First-principles data

Tc3N2 [P3m1, No. 156] was studied in r²SCAN, where its net magnetic moment μ equals 0.00 μB per atom.

NbMnPt2Sn2 [I-42d] was studied in GGA-PBE, where its net magnetic moment μ equals 0.67 μB per atom.

Within r2SCAN+rVV10, CrI2 [C2/m, No. 12] is found to have a net magnetic moment μ of 0.00 μB per atom.

Within r²SCAN, Rb3CuZrS4 [P2_1, No. 4] is found to have a net magnetic moment μ of 0.00 μB per atom.

Within r²SCAN, Gd2Ir3PtSi4 [P-4m2] is found to have a net magnetic moment μ of 0.00 μB per atom.

ZnZrNb2N4 [Pnnm, No. 58] was studied in r²SCAN, where its net magnetic moment μ equals 0.00 μB per atom.

AgHgVO4 [Imma, No. 74] was studied in r2SCAN+U, where its net magnetic moment μ equals 0.00 μB per atom.

Al(OH)F2·H2O [C2/m, No. 12] was studied in r2SCAN+rVV10, where its net magnetic moment μ equals 0.00 μB per atom.